Computed values

Formula  Theory  Remark  Bond strength (BDE, 0 K) [eV]
the gas-phase dissociation Ge(OMe) → Ge + OCH3  B2GP-PLYP-D3(BJ)//ωB97X-D3(BJ)  not checked against measurements; an atom's spin-orbit lowering may be too small  3.74
the gas-phase dissociation GeH2(NH2)2 → GeH2(NH2) + NH2  B2GP-PLYP-D3(BJ)//ωB97X-D3(BJ)  not checked against measurements  3.58
the gas-phase dissociation Te(NHMe)2 → Te(NHMe) + NHMe  r2SCAN-D4//ωB97X-D3(BJ)  not checked against measurements  1.79
gas-phase dissociation HfCp2(OMe)2 → HfCp2(OMe) + OCH3  B2GP-PLYP-D3(BJ)//ωB97X-D3(BJ)  not checked against measurements  4.41